[HSE06 ΔSCF on r2SCAN+rVV10 geometries] hydroxylated wurtzite ZnO(10-10) (OH_t 3.0 nm⁻², OH_br 3.0 nm⁻², H₂O 3.0 nm⁻²), surface Zn atom (bonded to 4 O, and to 2 O of the adsorbate; 1.2 Å below the adsorbate-free surface's top heavy atom) beside reacted acetylacetone (enol) (split into C5H7O2 (on Zn) and H (on O)), coverage 0.75 per nm² (remark: its calibration, in a metal, may not carry over; other products may be lower): EB(Zn 2p3/2) (adsorbate-free surface E_vac = 0, calibrated to one experimental line) = 1025.95 eV